optB86b-vdW on r²SCAN geometries run on Ta (elemental tantalum) (Im-3m), beryllium impurity atoms dissolved (remark: the same calculation in r2SCAN missed its lab check on differences between solutes) finished: activation energy for vacancy-mediated diffusion at equilibrium, referenced to the most stable site = 3.61 eV
RPBE on r²SCAN geometries run on W (wolfram) (Pm-3n), niobium impurity atoms dissolved (remark: the same calculation in r2SCAN missed its lab check on differences between solutes) finished: activation energy for vacancy-mediated diffusion at equilibrium, referenced to the most stable site = 6.37 eV
RPBE on r²SCAN geometries run on Nb (Im-3m), dissolved Bi (remark: the same calculation in r2SCAN missed its lab check on differences between solutes) finished: activation energy for vacancy-mediated diffusion at equilibrium, referenced to the most stable site = 2.96 eV
PBEsol on r²SCAN geometries run on Zr (P63/mmc), dissolved Mn (remark: the same calculation in r2SCAN missed its lab check on differences between solutes) finished: activation energy for vacancy-mediated diffusion at equilibrium, referenced to the most stable site = 3.09 eV
RPBE on r²SCAN geometries run on Ru (elemental ruthenium) (P63/mmc), potassium impurity atoms dissolved (remark: the same calculation in r2SCAN missed its lab check on differences between solutes) finished: activation energy for vacancy-mediated diffusion at equilibrium, referenced to the most stable site = 3.62 eV
DFT-r2SCAN run on Re (rhenium) (P63/mmc), bismuth impurity atoms dissolved (remark: this method missed its lab check on differences between solutes) finished: activation energy for vacancy-mediated diffusion at equilibrium, referenced to the most stable site = 4.48 eV
PBEsol on r²SCAN geometries run on Au (gold) (Fm-3m), titanium impurity atoms dissolved (remark: the same calculation in r2SCAN missed its lab check on differences between solutes; a moment differs between the k-meshes; this route is in doubt) finished: activation energy for vacancy-mediated diffusion at equilibrium, referenced to the most stable site = 1.93 eV
DFT-r2SCAN run on Al (aluminium) (Fm-3m), potassium impurity atoms dissolved (remark: this method missed its lab check on differences between solutes) finished: activation energy for vacancy-mediated diffusion at equilibrium, referenced to the most stable site = 0.87 eV